Relaxed structures from a DFT study of interstitial F near the interface of amorphous HfO2 on amorphous InGaZn4O7

They can include metastable forms and reference structures, such as a clean host or a free molecule. Learned potentials proposed many of the starting structures, and made any amorphous part.

A periodic cell (FGa11Hf40In11O157Zn44, charge +1), relaxed in r2SCAN:
264
Lattice="11 0 0 0 11 0 0 0 26.5684" pbc="T T T"
O 4.376 8.62 0.201
O 10.93 7.13 0.565
O 2.858 6.572 0.662
In 1.533 2.554 0.809
O 6.795 8.994 0.89
O 9.734 9.524 0.882
Zn 0.166 10.829 1.037
Zn 7.607 7.27 1.142
Zn 6.066 1.684 1.233
O 4.543 4.2 1.275
O 1.279 4.502 1.472
Zn 2.818 8.415 1.478
O 5.164 10.964 1.533
O 1.837 10.009 1.586
In 8.018 10.522 1.598
F 6.346 5.924 1.781
O 10.885 1.619 2.002
Zn 4.263 6.038 1.965
Zn 3.338 0.09 2.179
O 5.358 3.401 2.25
Zn 10.293 8.009 2.21
O 7.786 1.508 2.311
O 2.671 1.915 2.471
Zn 5.542 9.099 2.459
O 8.937 4.165 2.659
Zn 7.015 4.332 2.742
Ga 9.337 2.392 2.759
O 8.546 7.342 2.828
O 4.22 7.799 2.898
Zn 1.462 5.184 3.221
O 7.081 9.954 3.537
Zn 1.003 1.855 3.689
In 3.708 3.271 3.738
O 3.452 5.416 3.706
O 0.161 6.545 3.674
O 10.32 9.22 3.934
O 3.998 10.655 4.033
In 9.083 5.768 4.138
Zn 5.824 0.227 4.32
O 1.691 3.541 4.447
O 9.958 1.909 4.499
Zn 8.27 8.755 4.495
O 7.107 4.898 4.604
O 2.223 8.39 4.605
Ga 3.636 7.07 4.651
Zn 10.188 10.98 4.743
Ga 0.443 7.988 4.798
O 5.111 2.162 4.872
O 1.287 0.344 5.081
Ga 2.755 10.075 5.181
Zn 6.438 3.401 5.55
O 8.286 7.224 5.677
O 5.077 7.423 5.733
Zn 1.064 4.734 5.929
O 10.062 4.997 5.864
Zn 9.597 3.1 6.105
Zn 6.545 6.186 6.108
O 8.901 10.402 6.085
O 2.394 6.135 6.285
O 6.028 10.92 6.321
Ga 1.208 1.407 6.629
O 0.101 7.961 6.593
Zn 4.7 1.382 6.665
O 7.807 2.453 6.726
Zn 5.381 9.045 6.751
Ga 7.711 0.536 6.92
O 0.479 3.044 6.93
O 5.363 4.53 6.869
O 3.338 9.547 6.885
O 2.895 1.189 7.342
In 9.475 6.612 7.343
Zn 10.223 9.604 7.376
Zn 3.728 5.337 7.492
Zn 1.995 7.684 7.582
O 0.102 0.357 7.673
O 7.625 5.569 7.966
O 6.363 8.399 8.344
O 5.254 2.048 8.437
In 6.582 3.701 8.447
Ga 2.696 10.507 8.445
O 7.718 0.306 8.729
Zn 0.665 3.922 8.731
O 10.7 5.6 8.731
O 9.416 8.427 8.747
O 1.468 9.148 8.81
O 2.629 4.184 8.877
O 3.509 6.934 8.851
Zn 3.349 2.394 9.176
Ga 0.25 0.964 9.42
Zn 4.651 8.396 9.454
Zn 5.761 0.589 9.591
In 6.752 6.504 9.615
O 4.217 10.292 9.58
O 2.062 0.821 9.783
O 10.69 2.633 9.81
In 7.726 9.386 9.796
O 5.366 4.923 10.02
In 10.973 8.979 10.308
Zn 8.287 1.383 10.418
O 7.382 3.148 10.407
O 10.12 10.913 10.366
In 3.305 5.538 10.453
Ga 10.302 5.949 10.469
O 8.449 6.152 10.874
O 6.063 8.033 10.859
O 4.099 2.121 11.006
O 0.572 7.142 11.047
O 6.91 0.021 11.073
Zn 5.59 3.375 11.368
In 3.346 0.012 11.506
O 8.957 8.898 11.493
Zn 8.433 4.301 11.636
O 10.433 4.581 11.72
Zn 10.783 2.654 11.77
O 1.6 9.824 11.9
O 2.302 4.606 12.071
O 3.722 6.914 12.085
Zn 2.08 7.982 12.165
Zn 9.441 10.658 12.237
O 9.095 1.623 12.28
Zn 2.76 2.68 12.387
Zn 8.313 7.42 12.547
Ga 5.173 7.968 12.583
O 4.717 9.763 12.579
Zn 6.392 10.793 12.924
O 1.027 1.842 12.966
Zn 0.578 5.457 13.074
O 5.146 4.026 13.16
O 3.71 0.97 13.43
O 6.561 7.031 13.403
O 8.187 4.118 13.555
Zn 3.487 5.131 13.615
Zn 1.059 10.887 13.683
O 6.544 1.627 13.766
O 1.397 7.132 13.759
Ga 8.274 2.285 13.85
O 9.555 6.674 13.874
O 10.225 9.986 13.864
Zn 6.488 5.097 13.966
Zn 10.753 8.134 14.313
O 7.169 9.587 14.259
O 2.958 3.222 14.395
O 10.938 4.279 14.632
Zn 4.083 10.277 14.578
Hf 4.809 2.244 14.669
O 4.526 8.207 14.694
O 2.192 9.74 14.872
Hf 1.146 2.705 14.984
O 9.313 1.525 15.164
Hf 9.282 5.266 15.335
Hf 8.744 10.332 15.349
O 3.104 5.767 15.436
Hf 2.584 7.726 15.403
Hf 6.51 7.841 15.514
O 0.982 0.87 15.605
O 7.263 5.893 15.607
O 4.764 0.68 15.995
O 5.105 3.767 16.03
O 0.645 7.948 16.139
O 8.468 8.346 16.095
O 8.202 3.758 16.222
O 7.531 0.455 16.528
O 10.242 10.004 16.61
O 1.841 3.323 16.819
Hf 1.307 10.271 16.857
O 5.364 6.542 17.009
O 5.873 9.084 16.998
Hf 3.395 4.643 17.117
O 9.817 6.022 17.125
Hf 8.734 2.058 17.201
O 2.903 8.752 17.181
Hf 6.597 4.692 17.364
Hf 10.084 8.032 17.437
Hf 5.84 0.048 17.647
O 1.941 0.682 18.085
O 10.244 3.501 18.059
Hf 4.466 7.895 18.188
O 10.145 1.017 18.287
O 7.234 2.822 18.31
O 2.98 6.208 18.351
Hf 0.905 2.292 18.504
O 4.882 4.234 18.501
O 0.322 9.365 18.629
O 7.673 5.78 18.734
O 8.747 8.624 18.915
O 7.478 0.235 18.992
O 4.729 9.848 18.957
O 5.083 1.459 19.211
Hf 9.551 5.083 19.181
O 2.305 3.765 19.256
O 0.298 6.815 19.355
Hf 9.351 10.574 19.537
O 5.614 7.376 19.847
Hf 4.177 3.193 20.085
Hf 1.841 5.635 20.114
Hf 7.188 1.935 20.285
Hf 7.645 7.655 20.298
O 8.623 3.598 20.374
Hf 1.037 8.71 20.362
O 0.604 1.966 20.506
O 2.376 10.256 20.539
Hf 4.338 10.92 20.549
O 10.921 4.638 20.747
O 2.72 7.53 20.677
O 8.962 1.074 20.83
O 8.954 6.356 20.934
O 10.851 10.292 21.036
O 5.893 3.372 21.108
O 3.317 1.618 21.185
O 3.6 4.989 21.215
O 8.327 9.465 21.287
O 6.155 0.456 21.417
Hf 9.982 2.695 21.564
Hf 4.678 7.314 21.689
Hf 1.544 0.659 21.788
O 4.689 9.384 21.884
O 10.916 7.924 22.067
O 6.693 7.909 22.18
O 1.397 5.88 22.34
Hf 10.207 5.845 22.455
O 7.869 2.477 22.675
Hf 6.558 9.983 22.717
O 5.701 5.843 22.786
Hf 9.847 9.82 22.825
O 10.818 1.117 22.932
Hf 6.575 4.026 22.944
O 1.765 3.232 22.972
O 1.584 9.667 22.978
O 10.299 3.89 23.207
Hf 2.981 4.658 23.172
O 8.272 5.443 23.436
O 3.553 7.257 23.386
Hf 1.53 7.669 23.439
O 8.259 10.833 23.567
O 2.317 0.925 23.729
O 4.659 3.44 23.651
O 8.788 8.221 23.806
Hf 7.082 7.01 24.142
O 5.724 0.441 24.169
Hf 0.541 2.439 24.465
O 10.961 6.69 24.5
O 5.966 8.768 24.546
Hf 7.743 1.476 24.635
Hf 4.024 1.742 24.709
O 10.732 9.665 24.731
Zn 9.135 4.098 24.908
O 2.501 5.633 24.908
O 7.152 3.551 24.957
Hf 1.78 10.387 24.964
O 9.52 2.067 25.105
O 2.106 8.387 25.274
O 2.459 2.837 25.541
O 5.566 6.054 25.453
Hf 3.906 7.191 25.493
Hf 9.851 8.079 25.629
O 0.021 4.061 25.739
O 3.626 10.918 25.69
O 8.206 6.934 25.932
O 0.825 0.877 26.037
Zn 5.553 4.187 26.01
Hf 5.537 10.154 26.054
O 5.182 2.264 26.207
O 7.272 0.393 26.342
Hf 1.07 5.664 26.395

A periodic cell (FGa11Hf40In11O157Zn44, charge +1), relaxed in r2SCAN:
264
Lattice="11 0 0 0 11 0 0 0 26.5684" pbc="T T T"
F 4.39 8.573 0.111
O 10.947 7.138 0.56
O 2.944 6.508 0.687
O 9.628 9.526 0.843
In 1.521 2.472 0.866
O 6.722 9.01 0.875
Zn 0.096 10.776 1.01
Zn 7.404 7.162 1.093
O 6.219 5.627 1.264
Zn 6.092 2.16 1.362
O 1.296 4.449 1.48
O 4.777 10.603 1.485
O 1.734 9.818 1.554
In 7.903 10.586 1.635
Zn 2.697 8.221 1.682
O 10.917 1.571 2.027
Zn 4.449 5.889 2.009
O 5.693 0.492 2.202
O 7.923 1.592 2.2
Zn 10.147 7.991 2.179
Zn 3.061 10.938 2.385
O 2.652 1.829 2.51
O 5.343 3.523 2.526
Zn 5.646 8.92 2.593
O 8.97 4.206 2.672
Zn 6.988 4.506 2.699
Ga 9.398 2.45 2.764
O 8.434 7.257 2.773
O 4.225 7.729 2.873
Zn 1.449 5.142 3.239
O 3.414 5.402 3.633
O 0.136 6.514 3.649
O 7.087 9.849 3.596
Zn 0.999 1.834 3.752
In 3.751 3.206 3.752
O 10.279 9.177 3.915
In 9.09 5.751 4.146
O 3.915 10.577 4.115
Zn 5.747 0.229 4.276
O 9.983 1.901 4.51
O 1.727 3.51 4.461
O 7.142 4.901 4.635
O 2.201 8.335 4.556
Zn 8.274 8.728 4.561
Ga 3.598 6.987 4.671
Zn 10.162 10.955 4.725
Ga 0.414 7.952 4.774
O 5.063 2.095 4.998
O 1.242 0.271 5.12
Ga 2.7 9.99 5.268
Zn 6.404 3.379 5.465
O 8.315 7.198 5.701
O 5.082 7.386 5.684
Zn 1.081 4.689 5.936
O 10.089 4.973 5.881
Zn 9.584 3.083 6.113
Zn 6.555 6.152 6.113
O 8.904 10.377 6.09
O 2.425 6.101 6.256
O 6.016 10.848 6.312
O 0.123 7.945 6.583
Zn 4.689 1.3 6.72
Ga 1.186 1.354 6.657
O 7.789 2.421 6.717
Zn 5.394 8.992 6.714
Ga 7.686 0.5 6.906
O 0.485 3.005 6.94
O 5.374 4.518 6.868
O 3.291 9.423 6.94
O 2.87 1.087 7.365
In 9.496 6.577 7.353
Zn 10.221 9.573 7.385
Zn 3.737 5.298 7.497
Zn 2.004 7.672 7.58
O 0.078 0.325 7.712
O 7.651 5.526 7.973
O 6.355 8.346 8.327
In 6.598 3.651 8.405
O 5.237 2.018 8.465
Ga 2.671 10.46 8.488
O 7.694 0.27 8.721
Zn 0.663 3.892 8.735
O 10.728 5.588 8.746
O 3.494 6.905 8.846
O 9.41 8.396 8.753
O 2.629 4.152 8.874
O 1.438 9.114 8.851
Zn 3.342 2.364 9.193
Ga 0.241 0.943 9.449
Zn 4.647 8.367 9.43
Zn 5.755 0.557 9.606
In 6.749 6.464 9.599
O 4.207 10.26 9.598
O 2.051 0.803 9.817
O 10.679 2.616 9.818
In 7.711 9.354 9.786
O 5.356 4.901 10.014
In 10.941 8.96 10.333
Zn 8.285 1.36 10.407
O 7.38 3.124 10.39
In 3.304 5.517 10.448
O 10.094 10.903 10.385
Ga 10.295 5.928 10.476
O 6.061 8.007 10.84
O 8.44 6.131 10.874
O 4.092 2.107 11.026
O 6.915 0 11.08
O 0.541 7.128 11.091
Zn 5.589 3.364 11.354
In 3.336 0.001 11.524
O 8.938 8.882 11.496
Zn 8.421 4.274 11.627
O 10.421 4.564 11.73
Zn 10.77 2.642 11.777
O 1.589 9.814 11.917
O 2.291 4.605 12.066
O 3.717 6.903 12.088
Zn 2.076 7.973 12.167
Zn 9.397 10.647 12.245
O 9.081 1.619 12.289
Zn 2.754 2.682 12.383
Zn 8.303 7.396 12.539
Ga 5.174 7.963 12.554
O 4.715 9.751 12.578
Zn 6.38 10.796 12.928
O 1.027 1.836 12.962
Zn 0.571 5.467 13.065
O 5.144 4.025 13.15
O 3.714 0.956 13.448
O 6.546 7.039 13.406
O 8.179 4.122 13.554
Zn 3.488 5.14 13.6
Zn 1.046 10.881 13.678
O 6.539 1.628 13.771
O 1.393 7.137 13.771
Ga 8.267 2.291 13.856
O 9.55 6.68 13.874
O 10.208 9.99 13.868
Zn 6.479 5.099 13.965
Zn 10.746 8.141 14.313
O 7.16 9.599 14.269
O 2.956 3.227 14.385
O 10.935 4.286 14.629
Zn 4.078 10.276 14.59
Hf 4.805 2.25 14.665
O 4.514 8.224 14.719
O 2.182 9.745 14.876
Hf 1.138 2.708 14.969
O 9.312 1.543 15.175
Hf 9.279 5.271 15.328
O 3.109 5.774 15.423
Hf 2.577 7.732 15.41
Hf 8.737 10.344 15.355
Hf 6.504 7.857 15.509
O 0.973 0.876 15.597
O 7.261 5.908 15.6
O 4.757 0.701 16.008
O 5.109 3.783 16.026
O 0.638 7.965 16.147
O 8.461 8.362 16.102
O 8.195 3.773 16.224
O 7.522 0.481 16.524
O 10.233 10.021 16.617
O 1.836 3.325 16.8
Hf 1.3 10.288 16.85
O 5.373 6.57 17.007
O 5.869 9.109 16.998
Hf 3.39 4.645 17.097
O 9.808 6.036 17.118
Hf 8.727 2.076 17.209
O 2.893 8.78 17.188
Hf 6.596 4.728 17.359
Hf 10.08 8.047 17.442
Hf 5.838 0.074 17.645
O 1.942 0.699 18.075
O 10.246 3.524 18.061
Hf 4.465 7.93 18.173
O 10.15 1.044 18.288
O 7.243 2.877 18.325
O 2.965 6.228 18.311
Hf 0.909 2.31 18.495
O 4.883 4.271 18.488
O 0.312 9.396 18.634
O 7.676 5.834 18.745
O 8.738 8.666 18.913
O 7.496 0.296 18.985
O 4.742 9.872 18.968
O 5.083 1.487 19.196
O 2.308 3.793 19.218
Hf 9.562 5.112 19.171
O 0.28 6.841 19.322
Hf 9.357 10.609 19.544
O 5.606 7.397 19.829
Hf 4.179 3.223 20.065
Hf 1.842 5.673 20.061
Hf 7.203 1.988 20.287
Hf 7.644 7.66 20.261
O 8.636 3.637 20.386
Hf 1.055 8.767 20.353
O 0.625 1.993 20.507
O 2.386 10.307 20.534
Hf 4.345 10.963 20.546
O 2.736 7.565 20.628
O 10.936 4.665 20.731
O 8.973 1.117 20.842
O 8.974 6.399 20.928
O 10.87 10.341 21.037
O 5.889 3.403 21.1
O 3.326 1.663 21.175
O 3.566 4.996 21.178
O 8.338 9.521 21.286
O 6.161 0.504 21.407
Hf 10.011 2.732 21.552
Hf 4.675 7.375 21.658
Hf 1.578 0.709 21.815
O 4.691 9.432 21.901
O 6.701 7.978 22.139
O 10.927 7.989 22.052
O 1.377 5.937 22.323
Hf 10.213 5.875 22.447
O 5.745 5.88 22.637
O 7.843 2.516 22.685
Hf 6.61 10.031 22.668
Hf 9.874 9.871 22.824
O 10.839 1.133 22.947
Hf 6.533 4.062 22.947
O 1.727 3.261 22.97
O 1.655 9.72 22.966
Hf 2.949 4.689 23.116
O 10.287 3.922 23.197
O 3.516 7.152 23.346
O 8.273 5.485 23.424
Hf 1.497 7.725 23.436
O 4.616 3.482 23.62
O 8.274 10.871 23.58
O 2.37 0.997 23.765
O 8.818 8.279 23.782
Hf 7.113 7.071 24.062
O 5.732 0.603 24.215
Hf 0.534 2.457 24.486
O 10.969 6.728 24.488
O 6.024 8.889 24.492
Hf 7.764 1.527 24.623
O 10.826 9.623 24.702
Hf 4.057 1.892 24.835
Zn 9.136 4.149 24.891
O 2.474 5.578 24.933
O 7.186 3.598 24.966
Hf 1.859 10.425 24.958
O 9.547 2.077 25.117
O 5.575 6.147 25.235
O 2.24 8.418 25.237
Hf 3.829 7.048 25.434
O 2.389 2.864 25.598
Hf 9.835 8.106 25.644
O 10.966 4.107 25.73
O 3.696 10.975 25.711
O 8.181 6.991 25.885
Hf 5.61 10.216 25.962
O 0.835 0.836 26.052
Zn 5.941 4.461 26.242
O 7.196 0.447 26.329
O 5.105 2.651 26.351
Hf 1.05 5.62 26.439

A periodic cell (FGa11Hf40In11O157Zn44, charge +1), relaxed in r2SCAN:
264
Lattice="11 0 0 0 11 0 0 0 26.5684" pbc="T T T"
O 4.329 8.665 0.203
O 10.94 7.1 0.535
O 2.961 6.482 0.672
In 1.397 2.466 0.927
O 6.754 8.873 0.895
O 9.726 9.443 0.851
Zn 7.368 7.032 1.079
Zn 0.158 10.732 1.066
O 6.161 5.471 1.188
Zn 5.964 1.73 1.433
O 1.309 4.452 1.528
O 1.858 9.942 1.525
In 7.981 10.427 1.547
O 5.196 10.943 1.526
Zn 2.859 8.348 1.59
Zn 4.44 5.947 1.961
O 10.832 1.506 2.055
Zn 3.348 0.035 2.153
Zn 10.161 7.875 2.18
O 7.801 1.367 2.28
O 5.306 3.239 2.404
O 2.603 1.801 2.518
Zn 5.557 9.066 2.491
O 8.856 4.06 2.664
Zn 6.876 4.312 2.653
O 8.419 7.182 2.75
Ga 9.273 2.302 2.795
O 4.266 7.725 2.897
Zn 1.476 5.138 3.278
O 3.471 5.363 3.612
O 0.103 6.468 3.648
O 7.059 9.896 3.558
In 3.741 3.167 3.722
Zn 0.976 1.795 3.759
O 10.247 9.129 3.901
O 3.996 10.534 4.007
In 9.024 5.655 4.109
Zn 5.802 0.174 4.362
O 9.946 1.835 4.528
O 1.726 3.482 4.468
O 2.191 8.309 4.54
Zn 8.214 8.658 4.471
O 7.037 4.856 4.564
Ga 3.618 6.982 4.631
Zn 10.141 10.892 4.729
Ga 0.401 7.917 4.761
O 5.071 2.036 4.975
O 1.259 0.246 5.102
Ga 2.736 9.985 5.159
Zn 6.393 3.338 5.489
O 8.272 7.146 5.655
O 5.048 7.348 5.729
Zn 1.048 4.657 5.935
O 10.042 4.924 5.854
Zn 9.571 3.031 6.124
Zn 6.524 6.11 6.088
O 8.888 10.342 6.105
O 2.393 6.069 6.244
O 6.01 10.821 6.365
Ga 1.186 1.322 6.644
O 0.096 7.906 6.569
Zn 4.686 1.294 6.729
O 7.773 2.393 6.726
Zn 5.364 8.96 6.744
Ga 7.692 0.471 6.931
O 0.464 2.969 6.936
O 5.355 4.472 6.867
O 3.287 9.45 6.876
In 9.466 6.548 7.322
O 2.867 1.103 7.372
Zn 10.214 9.54 7.378
Zn 3.719 5.281 7.477
Zn 1.998 7.651 7.544
O 0.084 0.29 7.704
O 7.626 5.507 7.965
O 6.354 8.329 8.345
In 6.581 3.637 8.424
O 5.236 1.997 8.476
Ga 2.67 10.441 8.455
O 7.704 0.256 8.745
Zn 0.648 3.869 8.728
O 10.688 5.552 8.732
O 3.491 6.885 8.834
O 9.406 8.365 8.752
O 1.45 9.082 8.825
O 2.612 4.134 8.87
Zn 3.327 2.344 9.189
Ga 0.237 0.915 9.442
Zn 4.639 8.342 9.446
Zn 5.753 0.528 9.606
In 6.742 6.448 9.604
O 4.201 10.237 9.58
O 2.046 0.768 9.809
O 10.672 2.587 9.816
In 7.714 9.332 9.797
O 5.346 4.882 10.016
In 10.952 8.93 10.318
Zn 8.269 1.348 10.435
O 7.371 3.113 10.413
In 3.288 5.498 10.44
O 10.104 10.869 10.389
Ga 10.278 5.904 10.466
O 8.427 6.108 10.885
O 6.05 7.984 10.855
O 4.077 2.091 11.022
O 0.54 7.094 11.081
O 6.905 10.978 11.091
Zn 5.575 3.346 11.359
O 8.939 8.854 11.501
In 3.333 10.981 11.512
Zn 8.409 4.26 11.661
O 10.408 4.545 11.732
Zn 10.762 2.622 11.772
O 1.591 9.788 11.915
O 2.282 4.582 12.067
O 3.712 6.878 12.095
Zn 2.068 7.948 12.179
Zn 9.402 10.62 12.244
O 9.079 1.598 12.311
Zn 2.752 2.662 12.394
Zn 8.298 7.377 12.553
Ga 5.168 7.942 12.569
O 4.709 9.734 12.581
Zn 6.378 10.782 12.94
O 1.02 1.818 12.96
Zn 0.55 5.459 13.07
O 5.134 4.004 13.157
O 3.715 0.948 13.441
O 6.542 7.021 13.426
O 8.172 4.103 13.594
Zn 3.48 5.134 13.584
Zn 1.05 10.854 13.676
O 6.545 1.615 13.788
O 1.388 7.121 13.787
Ga 8.28 2.268 13.896
O 9.548 6.66 13.89
O 10.207 9.977 13.873
Zn 6.459 5.078 13.997
Zn 10.743 8.126 14.332
O 7.171 9.598 14.28
O 2.943 3.21 14.419
O 10.916 4.27 14.631
Zn 4.071 10.262 14.583
Hf 4.805 2.238 14.668
O 4.518 8.216 14.731
O 2.182 9.717 14.877
Hf 1.114 2.683 14.959
O 9.337 1.543 15.22
Hf 9.264 5.247 15.342
O 3.13 5.763 15.407
Hf 2.58 7.719 15.432
Hf 8.747 10.355 15.362
Hf 6.505 7.851 15.528
O 1.012 0.852 15.588
O 7.261 5.892 15.621
O 4.74 0.687 16.017
O 5.122 3.765 16.028
O 8.473 8.358 16.101
O 0.646 7.942 16.169
O 8.206 3.752 16.295
O 7.497 0.503 16.505
O 10.261 10.009 16.601
O 1.756 3.344 16.807
Hf 1.321 10.298 16.867
O 5.389 6.587 17.028
O 5.877 9.112 17.009
Hf 3.378 4.613 17.064
O 9.818 6.027 17.136
O 2.899 8.796 17.199
Hf 8.68 2.052 17.316
Hf 6.602 4.748 17.406
Hf 10.084 8.066 17.441
Hf 5.831 0.072 17.637
O 1.963 0.717 18.087
O 10.209 1.029 18.243
O 2.962 6.223 18.249
Hf 4.454 7.923 18.206
O 10.166 3.509 18.298
Hf 0.913 2.323 18.509
O 7.309 2.988 18.482
O 4.864 4.271 18.466
O 0.293 9.416 18.672
O 7.683 5.878 18.75
O 7.562 0.406 18.94
O 8.715 8.761 18.861
O 4.752 9.876 18.969
O 5.087 1.496 19.193
O 2.317 3.82 19.204
Hf 9.58 5.244 19.174
O 0.273 6.832 19.289
Hf 9.404 10.642 19.555
O 5.633 7.418 19.844
Hf 1.893 5.709 20.025
Hf 4.171 3.237 20.064
Hf 7.661 7.784 20.26
Hf 7.173 1.985 20.374
Hf 1.072 8.796 20.383
O 0.705 2.037 20.53
O 2.792 7.613 20.508
O 2.382 10.327 20.531
Hf 4.342 10.968 20.537
O 10.949 4.683 20.733
O 9.042 1.282 20.755
O 9.059 6.559 20.838
O 8.466 3.886 20.876
O 5.873 3.481 21.03
O 3.6 5.063 21.149
O 10.886 10.407 21.077
O 3.342 1.671 21.205
O 8.38 9.59 21.259
O 6.161 0.471 21.374
Hf 10.103 2.806 21.555
Hf 4.708 7.404 21.684
Hf 1.6 0.704 21.843
O 4.673 9.447 21.893
O 6.715 8.025 22.133
O 10.944 8.048 22.062
O 1.435 6.024 22.273
Hf 10.269 5.936 22.377
Hf 6.997 4.228 22.603
O 7.605 2.343 22.724
O 5.732 5.902 22.803
Hf 6.532 10.091 22.783
O 10.852 1.241 22.938
Hf 9.805 9.968 22.855
O 1.724 9.764 23.004
Hf 3.038 4.862 23.144
O 1.831 3.406 23.169
O 10.288 3.966 23.23
O 8.375 5.713 23.211
O 4.855 3.375 23.396
O 3.523 7.274 23.353
Hf 1.47 7.758 23.49
O 8.231 10.973 23.572
O 2.356 1.06 23.791
O 8.728 8.421 23.832
Hf 7.146 7.132 24.048
O 5.652 0.466 24.179
O 10.88 6.759 24.426
Hf 0.536 2.49 24.524
O 5.924 8.814 24.511
O 4.392 4.102 24.607
Hf 7.588 1.615 24.703
O 10.821 9.626 24.669
O 7.298 3.906 24.774
Hf 4.034 1.933 24.851
O 2.344 5.823 24.874
Zn 9.209 4.168 24.986
Hf 1.841 10.49 25.001
O 9.437 2.135 25.098
O 2.151 8.483 25.302
F 5.616 6.323 25.38
Hf 3.793 7.297 25.5
Hf 9.826 8.107 25.63
O 3.642 0.105 25.799
O 2.43 2.816 25.772
O 0.009 4.083 25.797
O 8.198 6.92 25.853
O 0.73 0.858 26.032
O 5.629 2.316 26.128
Hf 5.542 10.187 26.058
O 7.338 0.199 26.236
Zn 6.019 4.271 26.203
Hf 1.102 5.626 26.48
